When Zr6Re6AlSi5 (P-62c) is calculated with DFT-r2SCAN, the volume is 16.2 Å³/atom.
When t-ZrO2 (100) on top of hexagonal GaN (11-20) is calculated with r2SCAN+rVV10 with HSE06 band edges, the valence offset (film less substrate) is -1.99 eV and the conduction offset (film less substrate) is 0.504 eV. In experiments on the interface of GaN with ZrO2, the valence band offset is 1 eV (GaN's edge is the higher, film, ZrO2 by atomic layer deposition, XPS) and the conduction band offset is 1.2 eV (ZrO2's edge is the higher, film, ZrO2 by atomic layer deposition, XPS).
When a ZrNBr/GaSe van der Waals heterostructure is calculated with r2SCAN+rVV10 with HSE06 band edges (remark: this method failed a lab check: barrier for holes), the hole barrier from the lower sheet into the upper is 0.661 eV.
When I4/mmm In(101) on P3m1 CuScS2(11-20), fit 2 is calculated with r2SCAN+rVV10 with HSE06 band edges (remark: this method failed a lab check: a barrier's change between two metals on one substrate), the electron barrier is 0.667 eV and the hole barrier is 1.18 eV.
We ran r2SCAN+rVV10 on a film of tetragonal InGaAs2 (112) [zincblende (110)] on tetragonal HgCdTe2 (100) [zincblende (110)] and found that its work of separation is 0.478 J/m², its shortest distance across is 2.52 Å and its interface dipole is 0.0577 eV.
When a film of hexagonal WC (10-10) on cubic VN (100) is calculated with r2SCAN+rVV10, the work of separation is 3.87 J/m², the shortest distance across is 2.17 Å and the contact potential is 1.64 eV.
When orthorhombic RbO (011) on top of orthorhombic CsO (010), coincidence cell 3 is calculated with r2SCAN+rVV10 with HSE06 band edges, the valence offset (film less substrate) is 0.701 eV and the conduction offset (film less substrate) is 0.972 eV.
We ran r2SCAN+rVV10 with HSE06 band edges on tetragonal ZrS (001) on top of orthorhombic GeSe (100) (remark: this method failed a lab check: a barrier's change between two metals on one substrate) and found that its electron barrier is 0.175 eV and its hole barrier is 1.16 eV.
We ran r2SCAN+rVV10 with HSE06 band edges on trigonal SnS2 (0001) on top of M-GdNbO4 (110) (remark: 4f levels left out) and found that its valence offset (film less substrate) is -0.907 eV and its conduction offset (film less substrate) is -3.81 eV.
When cubic Si (100) on top of monoclinic Cu2SiS3 (010) is calculated with r2SCAN+rVV10 with HSE06 band edges, the valence offset (film less substrate) is 0.631 eV and the conduction offset (film less substrate) is -0.760 eV.
When face-centered cubic Au (100) on top of cubic ZnGa2O4 (110), coincidence cell 4 is calculated with r2SCAN+rVV10 with HSE06 band edges (remark: this method failed a lab check: a barrier's change between two metals on one substrate), the electron barrier is 1.03 eV and the hole barrier is 3.39 eV.
We ran r2SCAN+rVV10 on a film of cubic PbS (100) on B1 MgO (100) and found that its work of separation is 0.507 J/m², its shortest distance across is 2.97 Å and its interface dipole is -0.195 eV.
When ML GeSe/TiN (100) is calculated with r2SCAN+rVV10, the unrelaxed work of separation is 0.943 J/m², the spacing is 2.85 Å, the work function of the contact is 2.82 eV and the change of vacuum level on adding the sheet is 0.795 eV.
We ran r2SCAN+rVV10 on Cd6OS5 (#115) and found that its density is 5.08 g/cm³, its energy above competing phases is 44 meV/atom and its cohesive energy is 3.01 eV/atom.
We ran HSE06+SOC on the In0.125Al0.6875Ga0.1875N–InGaN (In fraction 0.25) heterointerface (substrate: GaN(10−10)) and found that its electron barrier from the first layer into the second is -0.876 eV and its calculated second layer's gap is 2.43 eV.
We ran r2SCAN+rVV10 with HSE06 band edges on I4/mmm In(101) on Fm-3m NiO(100) (remark: this method failed a lab check: a barrier's change between two metals on one substrate) and found that its electron barrier is 2.39 eV and its hole barrier is 2.24 eV.
We ran r2SCAN+rVV10 on a film of cubic NaCl (110) on orthorhombic Sb2Se3 (101), coincidence cell 3 and found that its work of separation is 0.201 J/m², its shortest distance across is 3.18 Å and its interface dipole is -0.0153 eV.
We ran r2SCAN+rVV10 with HSE06 band edges on a ZrSeS/GaS van der Waals heterostructure (remark: this method failed a lab check: barrier for holes) and found that its hole barrier from the lower sheet into the upper is -0.568 eV.
We ran r2SCAN+rVV10 on a film of hexagonal Co (10-10) on tetragonal MoO2 (100) and found that its shortest distance across is 1.92 Å and its contact potential is -1.45 eV.
We ran r2SCAN+rVV10 with HSE06 band edges on tetragonal BiOCl (001) on top of PbFCl-type NdSF (001) (remark: 4f levels left out) and found that its valence offset (film less substrate) is -1.66 eV and its conduction offset (film less substrate) is -0.351 eV.
When the AlAsP (P fraction 0.25)–MgS heterointerface (substrate: GaAs(110)) is calculated with HSE06+SOC, the hole barrier from the first layer into the second is 2.25 eV, the calculated first layer's gap is 1.98 eV and the calculated second layer's gap is 4.53 eV.
We ran r2SCAN+rVV10 with HSE06 band edges on orthorhombic Bi2TeO6 (010) on top of zinc-blende BN (110) and found that its valence offset (film less substrate) is -0.608 eV and its conduction offset (film less substrate) is -3.43 eV.
When rhombohedral Ga2O3 (01-12) on top of wurtzite-derived Zn2PN3 (100) is calculated with r2SCAN+rVV10 with HSE06 band edges, the valence offset (film less substrate) is -1.22 eV and the conduction offset (film less substrate) is -0.794 eV.
We ran r2SCAN+rVV10 with HSE06 band edges on cubic AgBr (100) on top of orthorhombic BaNb2O6 (001) and found that its valence offset (film less substrate) is 1.65 eV and its conduction offset (film less substrate) is -0.747 eV.